Simulation summary

| Formula | Space group | Functional | Frequency ω of the strongest infrared-active mode [cm-1] | Integrated IR intensity (strongest peak) [km/mol] | Infrared intensity sum [km/mol] | Highest polar longitudinal optical phonon frequency [cm-1] |
|---|---|---|---|---|---|---|
| B3 H12 Rb1 Sr1 | Pna21 | r2SCAN meta-GGA | 2387 | 937 | 5550 | 2480 |
| Ca2W3O8 | Cm | r²SCAN+U | 427 | 1703 | 12142 | 777 |
| thallium gallium ditelluride | I4/mcm | r²SCAN+rVV10 and r²SCAN | 178 | 352 | 757 | 209 |
| Ba1 Cr1 F5 | P212121 | r²SCAN+U and HSE06 | 531 | 406 | 1860 | 637 |
| B2 Ge1 O6 Sr1 | R-3 | r2SCAN meta-GGA | 1245 | 5304 | 8282 | 1405 |
| Ag4 Te4 Ti1 | I-42m | r²SCAN+rVV10 and r²SCAN | 250 | 229 | 500 | 255 |
| SnS | Cmc21 | r²SCAN+rVV10 and r²SCAN | 164 | 535 | 1448 | 296 |
| Cu2Mn(AsO4)2 | P-1 | r²SCAN+U and HSE06 | 771 | 1536 | 7549 | 912 |
| K3 Na1 Se8 Sn3 | P4/nbm | r²SCAN+rVV10 and r²SCAN | 206 | 504 | 1984 | 268 |
| BaPdIrO6 | P312 | r²SCAN and HSE06 | 497 | 4989 | 7901 | 671 |
| BaZnF4 | Cmc21 | r2SCAN meta-GGA | 169 | 251 | 1337 | 499 |
| Ba4 In1 O8 Ta1 | Cmmm | r2SCAN meta-GGA | 315 | 2784 | 12615 | 664 |